Formula	Space group	Functional	Remark	Result
hexagonal Fr6S2IBr	#187	DFT (PBEsol)	-	lowest zone-centre optic mode frequency (negative when imaginary) -26.26 cm^-1; orientationally averaged electronic relative permittivity ε_r,∞ 3.579; polarization-averaged long-wavelength refractive index 1.892
rhombohedral HfHgCl6	#148	PET-OMat-S (machine-learned potential)	-	lowest zone-centre optic mode frequency (negative when imaginary) 26.76 cm^-1
tetragonal CuPd4	#139	EAM (force field)	-	lowest zone-centre optic mode frequency (negative when imaginary) 80.40 cm^-1
orthorhombic Zn2Cu3Y	#65	PET-MAD-S 1.6 (machine-learned potential)	-	lowest zone-centre optic mode frequency (negative when imaginary) 76.83 cm^-1
tetragonal Au4Pd2Sr	#139	PET-MAD-S 1.6 (machine-learned potential)	-	lowest zone-centre optic mode frequency (negative when imaginary) 41.13 cm^-1
monoclinic NbTaMg4N6	#5	r2SCAN meta-GGA	-	lowest zone-centre optic mode frequency (negative when imaginary) -41.78 cm^-1; orientationally averaged electronic relative permittivity ε_r,∞ 7.830; polarization-averaged long-wavelength refractive index 2.798
monoclinic MoInO4F	#12	DFT (PBEsol)	doubtful: two programs disagree under PBEsol	lowest zone-centre optic mode frequency (negative when imaginary) 23.16 cm^-1
tetragonal Ni2TiB2	#139	SevenNet-l3i5 (machine-learned potential)	-	lowest zone-centre optic mode frequency (negative when imaginary) 179.6 cm^-1